First-principles data

amorphous InGaZnO4, In atom (neighbours O at 2.11, 2.11, 2.14, 2.17 and 2.20 Å; nearest metal Ga at 3.07 Å; 4.45 Å from the defect) at an O vacancy (charge +1; the missing O was bonded to 1 In, 1 Ga and 1 Zn; nearest metals Zn at 1.9 Å, Ga at 2.0 Å, In at 2.6 Å, Ga at 2.6 Å and In at 2.9 Å); LAK on r2SCAN geometries (remark: not checked against measurements; a learned potential made the glass; it may ionize in a larger cell; the isotropic part lacks core polarization; this form is never the stable one in HSE06); isotropic ¹¹⁵In hyperfine coupling 94.0 MHz; principal ¹¹⁵In hyperfine value (smallest in size) 91.0 MHz; principal ¹¹⁵In hyperfine value (middle in size) 91.0 MHz; principal ¹¹⁵In hyperfine value (largest in size) 99.0 MHz